Simulation summary

compound & space group & case & theory & remark & result \\
\hline
Zn4SeS3 & P-43m & Bi on Se's site, an ordered alloy & G0W0@r2SCAN + r2SCAN relaxation energies & spin-orbit coupling matters here, and is left out; the host's gap may be too narrow; not converged with the cell's size; not checked against measurements & E(0/−1) - E_VBM 1.76 eV \\
gallium mononitride (GaN) & P63mc & decohesion at a (10-10) layer of interstitial lithium atoms, wurtzite (B4), planar density of Li: 1.51 at./nm² (1 per 4 planar primitive cells), electrically neutral cell, cut through the 1.84 Å interlayer gap, termination: Ga and N on both sides, Li on the relaxed post-cleavage surface & DFT-r2SCAN & - & net Bader charge of lithium 0.90 e; shortest Li-N interatomic distance 2.008 angstrom; signed perpendicular distance Δz of Li above the outermost atom of the host 1.31 angstrom; Li site moment, m(Li) 0.00 Bohr magnetons \\
alpha-Al2O3 & R-3c & Ga on Al's site next to Ga on Al's site, charge +1, spin 1/2, about C1 symmetry, nucleus: Al with 6 O at 1.85 to 1.97 Å, 3.31 Å from the atom with the most spin & DD-PBE0 on HSE06 geometries & - & local spin population from Voronoi analysis -0.001 electrons \\
dissociation of adsorbed CNH into adsorbed CN and adsorbed H on the Si-terminated (011) surface of IrSi (b < a < c setting) precovered with 15.3 Si per nm² & - & simulation cell of 1.57 nm² in the surface plane & harmonic transition-state theory on r2SCAN+rVV10//rev-vdW-DF2 & the same calculation in rev-vdW-DF2 missed its lab check on clean surfaces' barriers; the surface itself rearranges; the barrier may be far too high, as the path may not begin at the reactant's lowest pose; the layer is metastable & log10 of the reverse rate coefficient in s⁻¹ per surface site at 300 °C, for unit coverages of the reacting species -1.8 \\
aqueous conversion of [Ru(C6H4O2)3]³⁻ (octahedral, doublet, ligand bound by 6 phenolic O) to [Ru(C6H4O2)2(C6H5O2)(OH)]³⁻ (octahedral, doublet, ligand bound by 5 phenolic O, protonated at phenolic O) & - & balanced by liquid water; ligand, in any protonation state: catecholate & PBE0-D3(BJ)/SMD//B3LYP-D4 with no outer waters & not checked against measurements & standard Gibbs energy change (ΔG°, 25 °C) 17.5 kJ/mol \\
magnesium monoxide (MgO) & - & defect pair of a sodium-on-magnesium substitution and an oxygen-site vacancy, charge 0, spin 1/2, about C4v symmetry, nucleus: Na with 5 O at 2.21 to 2.22 Å, part of the defect, 4.27 Å from the atom with the most spin & r2SCAN on HSE06 geometries & - & ²³Na quadrupolar coupling constant C_Q 4.19 MHz; local spin population from Voronoi analysis 0.103 electrons \\
amorphous In-Zn-O with In:Zn = 1:3 & - & O atom (bonded to 1 In and 2 Zn; to 1 In and 3 Zn without the defect; 2.91 Å from the defect) at interstitial H (charge -1; as a hydroxyl; nearest metals Zn at 2.2 Å, Zn at 2.4 Å, Zn at 2.5 Å, Zn at 2.5 Å and Zn at 2.6 Å) & DFT-r2SCAN & not checked against measurements; a learned potential made the glass; it may ionize in a larger cell; metals trap two of the electrons, and in HSE06 such forms are almost never as stable as charge +1; without the cell's charged background, about 0.2 eV higher per unit of positive charge; with the core hole its sign may differ & initial-state O 1s core-level binding energy shift relative to the O average in the defect-free film -0.25 eV; initial-state O 1s core-level binding energy shift relative to the same atom in the defect-free structure -0.70 eV \\
all-amorphous HfO2-on-In3GaZn2O8 stack & - & In atom (bonded to 3 O at 2.15 to 2.45 Å; 1.6 Å from the defect's centre; 0.5 Å into the amorphous In3GaZn2O8 from the interface) at an O vacancy (charge 0; 0.7 Å into the amorphous In3GaZn2O8 from the interface) in a stack & HSE06 ΔSCF & atoms' shifts narrowly missed their lab check; one small model of the interface & In 3d core-level shift relative to the same atom in the defect-free structure -0.59 eV \\
(0001)-oriented β-Si3N4 covered by NH2 and NH species at respective areal densities of 6.0 and 6.0 per nm² & - & etch step (*N)2(*NH)Si(OCH3) + HCl(g) → (*N)2(*NH)SiCl + CH3OH(g) (HCl replacing OCH3), periodic slab with a lateral area of 1.50 nm² & HSE06-D3(BJ)//r2SCAN+rVV10 with a ωB97M-V cluster correction & r2SCAN+rVV10 missed its lab check on barriers; a higher saddle may lie on the way; the saddle may be that of another motion & TS energy relative to isolated reactants 1.41 eV; ΔE‡_rev (adsorbed products → TS) 1.69 eV \\
tungsten hemicarbide (W2C) & P-31m & germanium in an interstitial position & DFT-r2SCAN & not checked against measurements & heat of solution of Ge from bulk germanium 5.28 eV \\
hydroxylated monoclinic HfO2(-111), with 2.3 terminal OH and 2.3 bridging OH per nm² & - & band of the antisymmetric Ti-Cl stretch of Cl bonded to Hf and Ti (mixed with the antisymmetric Hf-O stretch of OH bonded to two Hf; one mode per cell) at the reacting site after the step O-H* + TiCl4 → O-TiCl3* + HCl, 1.3 nm² cell & r2SCAN+rVV10 & not checked against measurements; the product may have lower forms; less sure, as it couples to atoms that were held & IR intensity per cell with the field normal to the surface 0.3 km/mol \\
the reaction Ru(cyclo[CCHCHCHCHCH])* → Ru* + cyclo[CCHCHCHCHCH]* on Al/Ru-terminated RuAl(110) & - & - & optB88-vdW//rev-vdW-DF2 & the same calculation in rev-vdW-DF2 missed its lab check; an adsorbate's ring lies on the surface, and has nearly left its metal; the saddle has no imaginary mode on a rigid slab & E_TS − E_IS, with the adsorbed reactant as initial state 1.44 eV \\
amorphous In-Zn-O with In:Zn = 1:2 & - & Zn atom (bonded to 4 O; 3.54 Å from the defect) at an O vacancy holding two H (charge +2; as one H on metal and a hydroxyl; the missing O was bonded to 1 In and 3 Zn; nearest metals Zn at 1.7 Å, In at 1.9 Å, Zn at 2.2 Å, Zn at 2.7 Å and In at 3.3 Å) & DFT-r2SCAN & such values missed their lab check; a learned potential made the glass & ⁶⁷Zn quadrupolar coupling constant C_Q -17.8 MHz; EFG asymmetry parameter η 0.07 \\
bare GaAs(110) & - & Cl atom (in Cl2HSi; bonded to Si; one of 2 alike) of reacted SiHCl3 (split into Cl2HSi (on As) and Cl (on Ga)), coverage 0.74 per nm² & HSE06 ΔSCF on r2SCAN+rVV10 geometries & not checked against measurements; other products may be lower & Cl 2p3/2 binding energy minus that of Cl bonded to Si in gaseous SiHCl3 -1.74 eV \\
C at the Σ13(431)[-111] symmetric tilt GB in bcc W & - & solute in interstitial positions, 0.98 per nm² of boundary area & r2SCAN + Landauer transport & this method missed its lab check on pure metals' clean boundaries; the functionals differ widely on the added resistance; may not be converged & change in specific resistance relative to the clean grain boundary -0.020 fΩ m²; resistance-area product 1.47 fΩ m²; average electron reflection coefficient 54.7 %; area-normalised Landauer conductance, G/A 0.3731 ×10¹⁵ S/m² \\
vacancy-compensated La-doped Pca2₁ HfO2, La on 6.25% of cation sites and vacancies on 1.56% of O sites & - & biaxially strained (-3%) (111) film, single Hf30La2O63 SQS, coherent polarization reversal by exchange of the polar and nonpolar spacer layers & DFT-PBEsol & not checked against measurements & polarisation switching barrier 53.9 meV per formula unit; end-point energy difference of the switching path (final minus initial) at fixed dopant arrangement 34.8 meV per formula unit; c-axis spontaneous polarization, half the polarization change on switching 52.4 μC/cm² \\
p(2×2) asymmetric-dimer reconstruction of clean Ge(100) & - & N atom (in C6H18N3Ti; bonded to 2 C and Ti; one of 2 alike) of the adsorbed product of the step Ti(NMe2)4 → Ti(NMe2)3* + NMe2*, adsorption density 0.78 nm⁻² & r2SCAN+rVV10 & the product may have lower forms & smallest bond length d(N–C) 1.44 angstrom; longest N–C bond 1.45 angstrom; d(N–Ti) 1.87 angstrom; vertical distance above the highest heavy atom of the adsorbate-free surface 3.1 angstrom \\
NH2 adsorbed on a free monolayer of MoSe2 & - & coverage 0.66 per nm², intact & r2SCAN+rVV10 & - & nearest nonbonded approach of adsorbate N to surface Se 2.79 angstrom; largest N-H bond length change, adsorbed minus free molecule 0.001 angstrom \\
Al(N(CH3)2)(Me-amd) adsorbed on Al-terminated Ni2Al3(10-11) & - & Me-amd: N,N'-dimethylacetamidinate & optB88-vdW//rev-vdW-DF2 & the same calculation in rev-vdW-DF2 missed its lab check & formation energy taking Al(s), CH4(g), NH3(g) and H2(g) as the reference states 2.38 eV \\
Co(CH2CHCH2)(CO)3* → Co(CH2CHCH2)(CO)2* + CO* on Cl-precovered, Si-terminated CoSi2(111) (8.1 Cl/nm²) & - & simulation cell of 1.49 nm² in the surface plane & r2SCAN+rVV10//rev-vdW-DF2 & the same calculation in rev-vdW-DF2 missed its lab check on clean surfaces' barriers; the surface itself rearranges; the layer rearranges into a higher form than its reference, and a lower one may exist; the barrier may be far too high, as the top wasn't joined to the reactant; no saddle, as the path falls straight to the products & E_max(proposed path) − E(adsorbed reactant) 0.51 eV \\
columbium carbide (NbC) & Fm-3m & palladium-on-niobium substitution & PBEsol on r2SCAN geometries & not checked against measurements; the ideal crystal is unstable in this method & solution energy of Pd relative to bulk Pd and bulk Nb 4.63 eV \\
the reaction Mo(CH2CHCH2)Cp(CO)2* → Mo(CH2CHCH2)Cp(CO)* + CO* on Mo(321) precovered with 1.8 (Cp) per nm² & - & 1.67 nm² cell & optB88-vdW//rev-vdW-DF2 & the same calculation in rev-vdW-DF2 missed its lab check on clean surfaces' barriers; an adsorbate's ring lies on the surface, and has nearly left its metal; it may split as it lands & E_TS − E_IS, with the adsorbed reactant as initial state 0.45 eV \\
Si-terminated NiSi2(111) slab with Sc substituted at one Si site 1.4 Å below the surface & - & - & rev-vdW-DF2 & - & height of the scandium atom over the uppermost atoms of the pristine surface -1.34 angstrom; Sc displacement from the ideal lattice site 0.10 angstrom; distance between Sc and the closest Ni atom 2.42 angstrom; distance between Sc and the closest Si atom 2.68 angstrom; Bader charge of the scandium atom 1.35 e; maximal displacement magnitude among host atoms 0.16 angstrom \\
rutile TiO2 & P42/mnm & Ga on Ti's site next to a vacancy of O, charge +2, spin 1/2, about C1 symmetry, nucleus: O with 3 Ti at 1.90 to 2.01 Å, 2.77 Å from the atom with the most spin, mean of 2 alike & DFT-HSE06 & - & ¹⁷O principal hyperfine coupling constant (smallest in magnitude) -1.30 MHz; intermediate-magnitude principal value of the ¹⁷O hyperfine tensor -1.54 MHz; ¹⁷O HFC principal value A_ii (greatest in magnitude) -13.3 MHz; core-polarization contribution to the ¹⁷O isotropic hyperfine coupling constant 3.15 MHz \\
isolated Ag adatom on monolayer WSe2 under 3% biaxial tensile strain & - & - & r2SCAN+rVV10 & this method missed its lab check on barriers & adatom migration barrier for hopping in the most favorable direction 0.069 eV \\
am-Ga2O3 & - & O atom (bonded to 3 Ga; 3.34 Å from the defect) at interstitial H (charge -1; as a hydroxyl; nearest metals Ga at 2.5 Å, Ga at 2.5 Å, Ga at 2.8 Å, Ga at 2.9 Å and Ga at 3.1 Å) & DFT-r2SCAN & not checked against measurements; a learned potential made the glass; metals trap two of the electrons; without the cell's charged background, about 0.2 eV higher per unit of positive charge; with the core hole its sign may differ & initial-state O 1s core-level binding energy shift relative to the O average in the defect-free film 0.01 eV; initial-state O 1s core-level binding energy shift relative to the same atom in the defect-free structure -0.12 eV \\
amorphous In-Ga-Zn-O (In:Ga:Zn = 3:1:2) & - & O atom (bonded to 2 In, 1 Ga and 1 Zn; 3.24 Å from the defect) at an O vacancy holding two H (charge +2; as one H on metal and a hydroxyl; the missing O was bonded to 4 In; nearest metals In at 2.1 Å, In at 2.3 Å, In at 2.3 Å, In at 2.6 Å and Ga at 3.5 Å) & DFT-r2SCAN & such values missed their lab check; a learned potential made the glass & NQCC C_Q for ¹⁷O 3.85 MHz; EFG asymmetry parameter η 0.40 \\
Ru(0001) with a quarter monolayer of atomic oxygen adsorbed at hcp hollows in a (2×2) arrangement & - & surface Ru atom (bonded to 9 Ru, and to Si of the adsorbate; 1.2 Å below the adsorbate-free surface's top heavy atom) beside intact adsorbed SiH2, adsorption density 0.99 nm⁻² & RPBE ΔSCF on r2SCAN+rVV10 geometries & its lab check passed, but had no case like this; a bond of the surface opens & binding energy of the Ru 3d5/2 photoemission line (zero at the Fermi level, calibrated using one measured line) 279.67 eV; Ru 3d5/2 relative binding energy (substrate line set to zero) -0.32 eV \\
amorphous In-Zn oxide (In:Zn = 5:1) & - & O atom (neighbours In at 2.07 Å (which has 5 O), In at 2.07 Å (5 O), In at 2.14 Å (5 O)), defect-free, quenched sample 2, 1 eV broadening, energy scale calibrated to ZnO's measured peak & LAK with a full core hole on r2SCAN geometries & such values missed their lab check; a learned potential made the glass & onset energy of the oxygen K-edge NEXAFS spectrum at the 0.25 Mb level 531.40 eV; O K-edge XAS intensity-weighted average energy (IWAE, 528–548 eV) 538.17 eV; O K-edge XANES peak energy (peak 1 of 3) 533.1 eV; absorption peak position E_peak at the O K edge (peak 2 of 3) 537.7 eV; E_peak (O K-edge absorption, peak 3 of 3) 543.3 eV \\
amorphous In-Ga oxide (In:Ga = 1:2) & - & Ga atom (bonded to 5 O; to 4 O without the defect; 2.15 Å from the defect) at an O vacancy (charge +2; the missing O was bonded to 1 In and 2 Ga; nearest metals Ga at 2.1 Å, Ga at 2.4 Å, Ga at 2.8 Å, In at 3.2 Å and Ga at 3.4 Å) & LAK on r2SCAN geometries & such values missed their lab check; a learned potential made the glass; includes a lasting rearrangement of the glass & nuclear quadrupole coupling constant C_Q of ⁷¹Ga 25.0 MHz \\
SiClCH3* → SiCH3* + Cl* on the Si/Ti-terminated C54-TiSi2(131) surface (lattice parameters a < b < c) & - & - & rev-vdW-DF2 & - & stretched Si-Cl bond length in the TS geometry (bond breaking) 2.39 angstrom; magnitude of the imaginary vibrational wavenumber at the saddle point, slab kept rigid 26 1/cm; transition-state net Bader charge of the adsorbate -0.41 e; ZPE correction to E_a,fwd 0.00 eV \\
pristine (100) facet of TiN & - & one impact of a neutral 25 eV Ar atom, 0° (normal) incidence, 0.63 Å from N at the surface top and 1.49 Å from Ti 0.2 Å below the top, 0 K, depth below the topmost host atom, negative for positions above it & r2SCAN molecular dynamics & one trajectory, not a mean & E_k(slab) after 41.2 fs 10.21 eV; E_k(slab) after 77.6 fs 6.81 eV; E_k(slab) after 99.6 fs 7.52 eV; E_k(slab) after 118.6 fs 11.12 eV; E_k(slab) after 149.9 fs 10.10 eV; E_k(slab) after 164.5 fs 7.61 eV \\